Crystal & Space group & Case & Functional & Remark & Result \\
\hline
PdNiZn$_2$ & Pmmm & - & DFT-PBE & - & lattice constant a 2.838 Å; lattice constant b 3.301 Å; lattice constant c 5.670 Å \\
TaNbO$_5$ & P2/m & - & DFT-PBE & - & lattice constant a 3.861 Å; lattice constant b 7.770 Å; lattice constant c 6.849 Å \\
ordered Zr$_{0.5}$Ti$_{0.5}$H & Pmmm & Mn atom occupying a Ti lattice site, 1 out of 8 & DFT-PBEsol & - & lattice constant a 3.020 Å; lattice constant b 3.110 Å; lattice constant c 4.720 Å; mean distance from the doped site to its 4 nearest neighbours 1.773 Å; change in volume per atom -1.050 % \\
Sb$_2$Te$_3$ & - & nanosheet, biaxially strained in-plane by -2% & DFT-PBE & - & lattice constant a 4.224 Å; height between the outermost atoms 7.558 Å \\
CuSe$_2$ & Pa$\bar{3}$ & Co atom occupying a Cu lattice site, 1 out of 8 & DFT-PBEsol & - & lattice constant a 6.010 Å; mean distance from the doped site to its 6 nearest neighbours 2.380 Å; change in volume per atom -1.855 % \\
InGaSeTe & P$\bar{6}$m2 & Si atom occupying a Ga lattice site, x_Si = 25% & PBE+D3(BJ) & - & lattice constant a 4.070 Å; lattice constant c 16.46 Å; mean distance from the doped site to its 4 nearest neighbours 2.564 Å; change in volume per atom -0.379 % \\
Cs$_3$CoF$_6$ & Fm$\bar{3}$m & - & DFT-PBE & not the ground state & lattice constant a 9.583 Å; density 4.314 g/cm³; mean distance to the nearest neighbour 2.335 Å; shortest distance between two atoms 1.954 Å \\
TiWO$_5$ & Pmn2$_1$ & F atom occupying an O lattice site (next to 1 Ti and 1 W), x_F = 10% & DFT (r2SCAN) & - & lattice constant a 3.815 Å; lattice constant c 12.79 Å; mean distance from the doped site to its 2 nearest neighbours 2.011 Å \\
ordered InP$_{0.375}$As$_{0.625}$ & P2 & Sn atom occupying an In lattice site (site 5 of 5), x_Sn = 6.25% & DFT (r2SCAN) & - & lattice constant a 8.583 Å; lattice constant b 6.052 Å; lattice constant c 9.550 Å; mean distance from the doped site to its 4 nearest neighbours 2.668 Å; change in volume per atom 1.080 % \\
TiW$_2$ & P$\bar{3}$m1 & - & DFT-PBEsol & - & lattice constant a 4.435 Å; lattice constant c 2.748 Å; density 14.74 g/cm³; mean distance to the nearest neighbour 2.707 Å; shortest distance between two atoms 2.693 Å \\
CrF$_2$ & P2$_1$/c & Ag atom occupying a Cr lattice site, -1.2% biaxial strain in the (100) plane, 1/12 doping & DFT-PBEsol & - & lattice constant a 3.517 Å; lattice constant b 4.615 Å; lattice constant c 5.448 Å; mean distance from the doped site to its 4 nearest neighbours 2.358 Å; change in volume per atom 0.307 % \\
GeSb$_4$Te$_4$ & P$\bar{3}$m1 & Pb atom occupying a Sb lattice site (6-fold site), 1 out of 16 & DFT-PBE & - & lattice constant a 4.324 Å; lattice constant c 17.65 Å; mean distance from the doped site to its 6 nearest neighbours 3.204 Å; change in volume per atom 0.119 % \\